Computed values

[HISS] V_O–H pair near the orthorhombic Hf0.5Zr0.5O2(100)/amorphous Al2O3 heterointerface, in the amorphous Al2O3, 0.0 Å away from interface 1 (remark: one site in one model; the passivant doesn't stay bonded at the defect; its depth differs with its charge; the same calculation in HSE06 missed its lab check): thermodynamic transition level (+3/+1) with respect to the valence band maximum of orthorhombic Hf0.5Zr0.5O2 = 3.87 eV